According to LAK, chalcopyrite BeSiP2 has a mean atomic volume of 16.9 Å³ per atom.
According to r²SCAN+rVV10, CsCdAs (space group P4/nmm) has a ρ_calc of 5.75 g cm⁻³, an energy above the lowest-energy combination of other phases of -88 meV atom⁻¹ and an energy of cohesion of 2.29 eV atom⁻¹.
At the r²SCAN level, the (105) surface of Sr2Cu2CoO2S2 (space group I4/mmm) shows an IP of 3.68 eV.
At the r²SCAN+rVV10 level, Nd2MoTe4O14 (space group P-1) shows an elastic shear modulus of 26 GPa and an E of 65 GPa.
According to r²SCAN+rVV10, Hf15SiO32 (space group P-4m2) has a net magnetic moment μ of 0.00 μB per atom.
According to r²SCAN, Na3SbTe3 (space group P2_13) has a net magnetic moment μ of 0.00 μB per atom.
According to diffusion Monte Carlo on cohesion (with LDA's fixed nodes), AlSb2S4Br (space group C2/m) has an E_coh (DMC) of 3.40 eV atom⁻¹.
According to r²SCAN, TiRuAs (space group Ima2) has a ρ_calc of 8.36 g cm⁻³, an energy above the lowest-energy combination of other phases of 19 meV atom⁻¹, an energy of cohesion of 5.40 eV atom⁻¹ and a density of states at the Fermi energy of 0.50 per eV per atom.